{"compound": "hydroxylated monoclinic ZrO2(-111), with 4.5 bridging OH per nm²", "system": "surface O atom (bonded to 3 Zr, and to Ga of the adsorbate; 1.0 Å below the adsorbate-free surface's top heavy atom) beside the adsorbed product of the step O-H* + GaMe3 → O-GaMe2* + CH4, coverage 0.75 per nm²", "method": "r2SCAN+rVV10", "remark": "the product may have lower forms", "shortest bond length O-Zr [Å]": 2.17, "longest bond length O-Zr [Å]": 2.39, "bond length O-Ga (to the adsorbate) [Å]": 2.00}
{"compound": "alpha-aluminum(III) oxide", "space_group": "#167", "system": "complex formed by C incorporated on the Al sublattice and Ge incorporated on the Al sublattice, charge +1, spin 1/2, about C3 symmetry, nucleus: Al with 6 O at 1.88 to 1.96 Å, 2.75 Å from the atom with the most spin", "method": "DD-PBE0 on HSE06 geometries", "remark": "the isotropic part lacks core polarization", "isotropic ²⁷Al hyperfine coupling a [MHz]": -7.32, "axial ²⁷Al hyperfine coupling b (A∥ = a + 2b) [MHz]": 1.55}
{"compound": "(Zn, Si)-codoped w-Al0.67Sc0.33N with Zn on 8.33% and Si on 8.33% of cation sites", "system": "no applied stress, one SQS realization with cell contents Al24Sc16Si4Zn4N48", "method": "r2SCAN+rVV10", "mean bond length of Al [Å]": 1.901}
{"compound": "clean Si0.25Ge0.75(001)-2×1", "system": "band of the symmetric P-H stretch of PH2 bonded to Si (one mode per cell) at the reacting site after the step PH3(g) → PH2* + H* (at the two atoms of one dimer (bare Si and bare Si)), 2.5 nm² surface cell", "method": "r2SCAN+rVV10", "remark": "not checked against measurements; the product may have lower forms", "infrared intensity (per cell, field normal to the surface) [km/mol]": 0.7}
{"compound": "CH3CH(CH3)NCCH2 on η2-CuAl(001), Al/Cu termination, axes chosen so that b < c < a", "method": "rev-vdW-DF2", "remark": "this method missed its lab check", "adsorption energy (negative if bound) [eV]": -2.71, "formation energy (against CH4(g), NH3(g) and H2(g)) [eV]": 3.45}
{"compound": "interstitial H near the Al2SiO5/GaN(0001) interface", "system": "0.3 Å into GaN from interface 2, N face (000-1) of GaN against Al2SiO5, bonded to 1 N at charge +1 and to 1 Si at charge -1", "method": "HISS", "remark": "one site in one model; the H stays a proton, with its electrons on the stack's own atoms; the same calculation in HSE06 missed its lab check", "effective correlation energy U (charge 0) [eV]": -1.22}
{"compound": "Ge(110), with one H on each top Ge atom", "system": "etch step (*Ge)(*GeH)GeF2 + HF(g) + HF(g) → (*Ge)GeF3 + *GeH2 + HF(g) (HF breaking the Ge-Ge chain bond, with a second HF as the proton's relay; once the site has reacted with 1 HF), 1.36 nm² cell", "method": "transition-state theory on rev-vdW-DF2//r2SCAN+rVV10", "remark": "r2SCAN+rVV10 missed its lab check on barriers", "log10 of the rate constant of crossing the barrier in s⁻¹ (from the adsorbed state, 25 °C)": -14.3, "log10 of the rate constant of crossing the barrier in s⁻¹ (from the adsorbed state, 250 °C)": -3.1, "log10 of the rate constant of crossing the barrier in s⁻¹ (from the adsorbed state, 600 °C)": 2.8}
{"compound": "hexagonal titanium carbosilicide", "space_group": "#194", "system": "Hf incorporated on the Si sublattice", "method": "PBEsol on r2SCAN geometries", "remark": "not checked against measurements", "solution energy (against bulk Hf and bulk Si) [eV]": 1.79}
{"compound": "Si:S (Fd-3m, 3.12 at.% substitutional, N_S = 1.5×10²¹ cm⁻³)", "system": "neutral dopants arranged periodically, fixed undoped r2SCAN cell, without spin-orbit interaction", "method": "HSE06 on r2SCAN geometries", "remark": "not checked against measurements; a negative gap means that bands overlap; its carriers are neither clearly free nor bound", "calculated gap between the doped cell's filled and empty bands (at the sampled k-points) [eV]": -0.027}
{"compound": "polar Pca2₁ ZrO2 with cation-site fractions of 3.12% Ca and 6.25% Nb", "system": "zero stress, single Zr29Nb2CaO64 SQS, homogeneous polarization switching via the tetragonal phase", "method": "r2SCAN meta-GGA", "remark": "the same calculation in r2SCAN+rVV10 missed its lab check; real films switch at far lower fields", "intrinsic coercive field from the path's steepest slope (forward) [MV/cm]": 9.3, "intrinsic coercive field from the path's steepest slope (backward) [MV/cm]": 8.8}
{"compound": "adlayer of CH3C on the Al termination of NiAl(100)", "system": "supercell area of 1.0 nm²", "method": "r2SCAN+rVV10//rev-vdW-DF2", "remark": "not checked against measurements", "mean formation energy per adsorbate (7.0 per nm², against CH4(g) and H2(g)) [eV]": 2.24, "mean formation energy per adsorbate (8.0 per nm², against CH4(g) and H2(g)) [eV]": 2.30}
{"compound": "interstitial hydrogen close to the interface of a-HfO2 on 1L MoS2", "system": "0.4 Å inside 1L MoS2 from interface #2, 1 O neighbours at charge +1, 1 S neighbours at charge -1", "method": "HSE06+D3(BJ)", "remark": "one site in one model; one charge is only metastable; this method missed its lab check; includes rebonding", "mass-weighted displacement ΔQ between the charge states (+1/-1) [amu^½ Å]": 8.4}